DFT results

Task: estimate the r²SCAN result for NiCdF6 [R-3] (+2% uniaxial strain along [0001]).
Answer: energy difference ΔE with respect to the unstrained lattice 0.693 meV per atom and uniaxial stress (tension positive) 1.085 GPa

Q: What does MACE-MPA-0 (machine-learned potential) give for Ag1 Ca2 S4 Sc1 [P2/m] (+2.4% uniaxial deformation along [100], cell otherwise fixed)?
A: The energy difference ΔE with respect to the unstrained lattice is 3.749 meV per atom and the uniaxial stress (tension positive) is 2.304 GPa.

Task: estimate the MEAM (force field) result for hcp Co (-2.4% uniaxial deformation along [1-100], cell otherwise fixed).
Answer: energy difference ΔE with respect to the unstrained lattice 6.748 meV per atom and uniaxial stress (tension positive) -8.377 GPa

Q: What does PET-OMat-S (machine-learned potential) give for Al1 Mo2 N1 [P6_3/mmc] (+1% biaxial strain parallel to (11-20))?
A: The energy difference ΔE with respect to the unstrained lattice is 2.285 meV per atom and the direction-averaged in-plane stress σ_ip (positive for tension) is 3.044 GPa.

Q: What does AM05 give for Cu3 Li1 Te4 Zr1 [P-43m] (+1.2% shear, axes [001] and [110])?
A: The energy difference ΔE with respect to the unstrained lattice is 0.130 meV per atom and the tangential stress is 0.123 GPa.

Task: estimate the Stillinger-Weber (force field) result for 2H-ZnS (+2.4% shear, axes [1-100] and [11-20]).
Answer: energy difference ΔE with respect to the unstrained lattice 0.812 meV per atom and tangential stress 0.564 GPa

Q: What does GFN1-xTB (tight binding) give for Mo1 N4 Ti3 [R-3m] (+3% biaxial strain parallel to (0001))?
A: The energy difference ΔE with respect to the unstrained lattice is 14.35 meV per atom and the direction-averaged in-plane stress σ_ip (positive for tension) is 4.627 GPa.

Q: What does PET-MAD-S 1.6 (machine-learned potential) give for Sr6AlInO2 [Fm-3m] (+1.5% biaxial strain in the (001) plane, other dimensions held)?
A: The energy difference ΔE with respect to the unstrained lattice is 3.949 meV per atom and the direction-averaged in-plane stress σ_ip (positive for tension) is 1.445 GPa.

Task: estimate the PET-MAD-S 1.6 (machine-learned potential) result for Ta5W4Mo [P4/mmm] (+3% uniaxial strain along [110], other dimensions held).
Answer: energy difference ΔE with respect to the unstrained lattice 11.66 meV per atom and uniaxial stress (tension positive) 7.333 GPa

Q: What does Stillinger-Weber (force field) give for Cd2 Hg4 S3 Se3 [P3m1] (+1.2% biaxial strain parallel to (0001))?
A: The energy difference ΔE with respect to the unstrained lattice is 2.565 meV per atom and the direction-averaged in-plane stress σ_ip (positive for tension) is 1.281 GPa.

Task: estimate the r²SCAN result for Al5 As5 In1 Sb1 [Cm] (+0.8% strain applied along the [010] axis).
Answer: energy difference ΔE with respect to the unstrained lattice 0.504 meV per atom and uniaxial stress (tension positive) 0.819 GPa

Task: estimate the PET-OMAD-S (machine-learned potential) result for Mg1 Pt6 Zn1 [Fm-3m] (-2.4% (111) biaxial strain, out-of-plane dimension fixed).
Answer: energy difference ΔE with respect to the unstrained lattice 25.66 meV per atom and direction-averaged in-plane stress σ_ip (positive for tension) -12.82 GPa

Task: estimate the GGA-PBEsol result for Ag1 Au1 La6 O12 [C2/m] (-1.5% biaxial strain parallel to (001)).
Answer: energy difference ΔE with respect to the unstrained lattice 5.826 meV per atom and direction-averaged in-plane stress σ_ip (positive for tension) -4.013 GPa

Task: estimate the PET-OMat-S (machine-learned potential) result for Ca2Cd3Cu2 [C2/m] (+1.6% biaxial strain in the (001) plane, other dimensions held).
Answer: energy difference ΔE with respect to the unstrained lattice 3.420 meV per atom and direction-averaged in-plane stress σ_ip (positive for tension) 1.467 GPa

Q: What does MACE-MPA-0 (machine-learned potential) give for AlB4Sb3As2 [R3m] (+2.25% uniaxial strain along [11-20], other dimensions held)?
A: The energy difference ΔE with respect to the unstrained lattice is 3.914 meV per atom and the uniaxial stress (tension positive) is 3.017 GPa.

Task: estimate the EAM (force field) result for Fe2 Pd1 Ti3 [P4/mmm] (+3% biaxial strain parallel to (001)).
Answer: energy difference ΔE with respect to the unstrained lattice 4.067 meV per atom and direction-averaged in-plane stress σ_ip (positive for tension) 1.699 GPa

Task: estimate the PET-OMat-S (machine-learned potential) result for Pd6 Se1 [R-3m] (-1% strain applied along the [1-100] axis).
Answer: energy difference ΔE with respect to the unstrained lattice 0.088 meV per atom and uniaxial stress (tension positive) -0.207 GPa

Task: estimate the PET-OMat-S (machine-learned potential) result for Al4 Au3 Ge1 La2 [P-4m2] (-1% strain applied along the [100] axis).
Answer: energy difference ΔE with respect to the unstrained lattice 0.724 meV per atom and uniaxial stress (tension positive) -1.089 GPa

Q: What does GGA-PBEsol give for Ba1 Cu2 Se4 Si1 [I222] (+0.8% strain applied along the [100] axis)?
A: The energy difference ΔE with respect to the unstrained lattice is 0.285 meV per atom and the uniaxial stress (tension positive) is 0.489 GPa.

Task: estimate the rVV10 result for C7H8N4Te [P2_1] (-3% biaxial strain parallel to (010)).
Answer: energy difference ΔE with respect to the unstrained lattice 0.851 meV per atom and direction-averaged in-plane stress σ_ip (positive for tension) -0.508 GPa

Task: estimate the r²SCAN result for Ge4 Si5 Sn1 [Imm2] (+2.4% strain applied along the [001] axis).
Answer: energy difference ΔE with respect to the unstrained lattice 4.394 meV per atom and uniaxial stress (tension positive) 2.723 GPa

Task: estimate the PET-MAD-S 1.6 (machine-learned potential) result for Al6 As3 Ga1 P4 [R3m] (+1.6% biaxial strain parallel to (0001)).
Answer: energy difference ΔE with respect to the unstrained lattice 5.542 meV per atom and direction-averaged in-plane stress σ_ip (positive for tension) 2.544 GPa

Task: estimate the PET-OMat-S (machine-learned potential) result for Heusler GdAg2In (+2.25% shear, axes [110] and [001]).
Answer: energy difference ΔE with respect to the unstrained lattice 1.149 meV per atom and tangential stress 0.742 GPa

Task: estimate the GGA-PBEsol result for Fe5 Sn1 [P-3m1] (-4.5% (0001) biaxial strain, out-of-plane dimension fixed) (remark: doubtful).
Answer: energy difference ΔE with respect to the unstrained lattice 82.82 meV per atom